Simulation summary

DFT-r2SCAN run on 4H-SiC, titanium–hydrogen defect pair (Ti_Si–H_i), 4H polytype, charge -1, Cs symmetry, atom: the defect's H, with 1 Ti and 3 Si as neighbours finished: highest local vibrational mode (LVM) frequency with only this atom allowed to move = 1704 1/cm, single-atom vibrational frequency along the axis of intermediate stiffness with all other atoms frozen = 1274 1/cm, ν̃_E (softest axis, all other atoms fixed) = 1217 1/cm